DFT results

compound & symmetry & method & density [g/cm³] & mean distance to the nearest neighbour [Å] & lattice constant a [Å] & lattice constant c [Å] & mean distance from the Mn site to its 12 nearest neighbours [Å] \\
\hline
Rh$_{5}$Mn & P4/mmm, no. 123 & DFT-PBEsol & 12.08 & 2.598 & 2.650 & 11.15 & 2.581 \\